Crystal  Space group  Theory  Electron occupation of the 5d subshell per gold atom  Band center ε_5d − E_F of occupied Au states [eV]  Electron occupation of the 5s subshell per indium atom  Band center ε_5s − E_F of occupied In states [eV]  Electron occupation of the 5p subshell per indium atom  Band center ε_5p − E_F of occupied In states [eV]
InAu₃  No. 139  DFT (r2SCAN)  9.7  -4.69  1.3  -6.15  2.4  -4.26